Crystal  Symmetry  System  Functional  Remark  Result  expt.
Dy2HfS5  Pnma, No. 62  -  r2SCAN  -  rigidity modulus 51 GPa; elastic modulus 129 GPa  -
BaSe3  P-421m, No. 113  -  r2SCAN  -  net magnetic moment μ 0.00 μB per atom  -
wolframite-type GaTaO4  P2/c, No. 13  temperature: 300, grain: 50, mass of: Ga, mass: 54.9  Boltzmann equation in r²SCAN+U, with Ga's mass set to 54.9  -  mean LTC at 300 K and 50 nm grain size from BTE calculations in r2SCAN with a Hubbard U correction after changing one element's atomic mass 5.26 W/(m·K)  -
Zn3BeS4  R3m, No. 160  -  HSE06  -  calculated minimum direct band gap 3.83 eV  -
Ga2Te5  I4/m, No. 87  -  G₀W₀@r²SCAN (with r²SCAN's spin-orbit coupling added)  -  calculated minimum direct band gap (G0W0+SOC) 1.60 eV; calculated minimum direct gap minus fundamental gap from G0W0 with spin-orbit coupling 0.03 eV  -
(101) AgCd2AlSe4 surface  I-42m, No. 121  -  r2SCAN  -  surface formation energy 0.40 J/m²  -
Ba3Dy4O9  R32, No. 155  -  r²SCAN0  -  enthalpy of formation -3.50 eV/atom  -
(100) SrAg2GeS4 surface  I222, No. 23  -  r2SCAN  perhaps lowered by a distortion  surface formation energy 0.32 J/m²  -
KErTe2  R-3m, No. 166  -  r2SCAN  -  r2SCAN-BTE κ_l ∥ a at 300 K 3.29 W/(m·K); lattice contribution to the thermal conductivity along b at 300 K (Boltzmann transport, r2SCAN meta-GGA) 3.29 W/(m·K); r2SCAN BTE lattice thermal conductivity along c at 300 K 1.61 W/(m·K); cutoff MFP giving half of the total lattice thermal conductivity at 300 K by the BTE with the r2SCAN meta-GGA 17.0 nm; Tr(κ_L)/3 of the isotopically pure material at 300 K (BTE, r2SCAN functional) 2.78 W/(m·K); four-phonon contribution to the total scattering rate of heat-carrying phonons at 300 K (BTE, r2SCAN) 13.5 %  -
(105) HoRh2Ge2 surface  I4/mmm, No. 139  -  r2SCAN  -  surface formation energy 1.36 J/m²  -
V3Cr2B6  Cmmm  -  a learned potential, quasi-harmonic to first order, on a structure that the potential relaxed and DFT didn't  -  coefficient of linear thermal expansion parallel to c at 300 K (machine learning force field) 8.0 ppm/K  -
Cd3O2S  Cc, No. 9  -  r2SCAN  -  net magnetic moment μ 0.00 μB per atom  -
Na2Sn2Bi  Cmmm, No. 65  -  r²SCAN+rVV10, with independent particles  -  k (film, λ = 193 nm) 1.96; thin-film refractive index (n) at λ = 193 nm 0.70  -
monoclinic Ga2O3  -  -  r2SCAN  -  bulk modulus B 182 GPa  bulk modulus 202 GPa (β)
spinel ZnGa2O4  Fd-3m, No. 227  -  r²SCAN+rVV10  -  volumetric mass density 6.23 g/cm3; energy relative to competing phases -61 meV per atom; energy of cohesion 4.81 eV/atom  density 6.08 g/cm³ (spinel, X-ray density)
CaBeTe2  I-42d, No. 122  -  r2SCAN  -  atomic volume 28.9 Å³/atom  -
perovskite CaMnO3  Pnma, No. 62  -  Boltzmann equation in r²SCAN  without scattering by spins  ratio of largest to smallest principal lattice thermal conductivity at 300 K from the phonon Boltzmann equation at the r²SCAN level 1.06; lattice thermal conductivity along the least conductive direction at 300 K (BTE, r2SCAN) 8.25 W/(m·K); r²SCAN-calculated mean κ_ph at 300 K 8.53 W/(m·K)  thermal conductivity 3.5 W/(m K) (orthorhombic perovskite, undoped, approximate)
Sr2BeO3  Cmce, No. 64  -  r2SCAN  -  bulk modulus B 107 GPa  -
(011) WRh surface  Pmma, No. 51  -  PBEsol  -  surface formation energy 3.02 J/m²  -
Sc3Ga5O12  Ia-3d, No. 230  -  HSE06+D3  -  clamped-ion dielectric permittivity ε(∞) 3.90; lowest optical phonon frequency at Γ 90 1/cm; highest zone-centre vibrational frequency including the LO shift 822 1/cm  -
cubic ZnS  -  -  Boltzmann transport at a constant relaxation time (r²SCAN's bands fitted to HSE06's, with spin-orbit coupling)  -  n-type power factor anisotropy at 600 K (best-axis peak over worst-axis value at the same doping) 1.0; p-type PF_best/PF_worst at 600 K and the optimal doping for the best axis 1.0; p-type Fermi surface complexity factor N_v*K* (10²¹ cm⁻³, 600 K) 4.4  -
Ruddlesden-Popper Ba2SnO4  I4/mmm  gap: HSE06, wavelength: 470, thickness: 500  r²SCAN with independent particles and HSE06's gap, where absorption reaches 1 per μm  by direct transitions alone, 0.40 eV above the indirect gap  photon energy at which the absorption coefficient reaches 1 μm⁻¹ 5.00 eV  -
Ru3Ge7  Im-3m  (211) surface  PBEsol  -  surface formation energy 1.38 J/m²  -
Mg3ZnTe4  P-43m  -  Boltzmann equation in r²SCAN+rVV10  -  fraction of the phonon thermal conductivity carried by interband tunneling at 300 K (r2SCAN BTE) 1.00 %; ratio of largest to smallest principal lattice thermal conductivity at 300 K from the phonon Boltzmann equation at the r²SCAN level 1.00; lattice thermal conductivity along the least conductive direction at 300 K (BTE, r2SCAN) 11.02 W/(m·K); mean relative phonon linewidth at 300 K (BTE, r2SCAN) 1.00 %; average lattice thermal conductivity at 300 K (r2SCAN+rVV10) 11.02 W/(m·K)  -